DFT results

formula	symmetry	case	method	remark	result
(112̄0)-oriented BaAgBi surface	P6̄m2	12.2 Å thick	LDA	doubtful: it includes the strain energy of another functional's geometry	specific surface energy 0.71 J m-2
Rh₅NiS₈	I4̄m2	neutral Ni(S) (next to 1 Ni and 3 Rh), vs. pure elements, 28 atoms/cell	PBEsol	doubtful: the cell isn't fully relaxed	E_f 3.18 eV
Pd2Cd5In	P3m1	-	PET-OMat-S (machine-learned potential)	-	enthalpy of formation -0.25 eV atom⁻¹
Ni9AlGe2	P4/mmm	neutral Al-on-Ge antisite, 48-atom cell, from the pure elements	SevenNet-0 (machine-learned potential)	-	E_f -0.70 eV